Simulation summary

ErPdAsP in P4/nmm, No. 129
functional: PBEsol+DMFT
largest lasting moment of a d shell in the paramagnet: 0.038 μB
largest instantaneous moment of a d shell: 0.783 μB
mass enhancement of the quasiparticles: 1.022

HfRh2P2 in P-3m1, No. 164
functional: PBEsol+DMFT
largest lasting moment of a d shell in the paramagnet: 0.044 μB
largest instantaneous moment of a d shell: 1.195 μB
mass enhancement of the quasiparticles: 1.056